Simulation summary

compound & symmetry & system & functional & remark & result \\
\hline
Si vacancy containing 3 H atoms close to the interface between HfO2 and the underlying Si(001) & - & 3.1 Å into the Si from interface 1, the upper (001) face of Si against HfO2 & HISS & one site in one model; the same calculation in HSE06 missed its lab check & Fermi energy relative to the Si VBM at which charge states +1 and 0 are equally stable 0.38 eV; Fermi energy relative to the Si VBM at which charge states 0 and -1 are equally stable 1.26 eV \\
Si at the Σ5(001) twist GB in fcc Cu & - & substituting for Cu, 1.56 solute atoms per nm² & LAK + Landauer transport & the same calculation in r2SCAN missed its lab check on pure metals' clean boundaries; may not be converged & RA_doped − RA_clean 0.068 fΩ m²; area-specific resistance 0.224 fΩ m²; mean electron reflection probability 19.9 %; Landauer conductance per unit cross-sectional area 0.8852 ×10¹⁵ S/m² \\
the reaction CHCCH(CH)O* → CHCHO* + CHC* on Rh(100) & - & - & rev-vdW-DF2 & this method missed its lab check & activation energy (Ea) relative to the adsorbed reactant state 0.62 eV \\
silver at the coincidence-lattice interface between the (110) face of Mo and the (0001) face of Ti & - & one solute atom per 1.05 nm², matched at 15:14 surface cells, rotated by 0.4°, Ti strained by 1.4% and -0.6% & GGA-PBEsol & the same calculation in r2SCAN missed its lab check; an idealized interface, with no sites tried inside the Ti; the partner has distorted; a lower, rearranged form isn't counted & Rice-Wang change in work of separation per solute atom, solute on the Mo fracture surface (negative if embrittling) -0.90 eV \\
interstitially incorporated Zn in amorphous Zn2SiO4 & - & charge +2, mean over cells & r2SCAN+rVV10 on r2SCAN geometries & not checked against measurements; a learned potential made the glass & migration barrier over 10 Å from the lowest-energy site 1.91 eV \\
alpha-AlF3 (01-12), 6-fold coordinated site & - & reaction Al* + 3 F* + Ga(NMe2)3(g) → Al vacancy + AlF2(NMe2)(g) + GaF(NMe2)2(g) at a top Al atom (originally bonded to 6 F), 1.92 nm² cell & rev-vdW-DF2//r2SCAN+rVV10 & r2SCAN+rVV10 missed its lab check on which materials etch & net reaction energy per atom removed 4.96 eV \\
parallel PtS2-on-HfS2 heterobilayer sliding from the AbC AbC to the AbC BcA configuration & - & sites lettered from the bottom, anions in capitals, strained to a common lattice & optB86b-vdW & not checked against measurements & τ_max for interlayer sliding out of AbC AbC stacking 641 MPa \\
IrO2 & P42/mnm & C trapped at a vacancy of Ir, C next to 3 O, including the vacancy's formation, C taken from CH4 with release of H2, removed Ir referred to the pure element & r2SCAN+rVV10 on rescaled r2SCAN geometries & not checked against measurements & heat of solution without zero-point correction 3.75 eV; energy of solution corrected for zero-point vibrations using r2SCAN frequencies 3.26 eV \\